Calculated properties

a-SiO2, surface OH number density = 4.1 per nm², etch step (*O)3Si(OH) + HF(g) + HF(g) → (*O)3SiF + HF(g) + H2O(g) (HF replacing OH, with a second HF as the proton's relay), starting geometry around one Si atom: Si-O bonds of 1.59, 1.61, 1.64 and 1.65 Å, in a cell of 1.45 nm² | HSE06-D3(BJ)//r²SCAN+rVV10 (remark: r2SCAN+rVV10 missed its lab check on barriers; one patch of a glass that a learned potential made; one site of one small amorphous model; the surface is metastable, as it has a lower form) | activation barrier (from the adsorbed state): 1.40 eV | transition-state energy (relative to the separated reactants): 0.04 eV | reverse barrier (from the adsorbed products): 0.84 eV | overall barrier (largest rise from any state to a later one, desorption included): 1.40 eV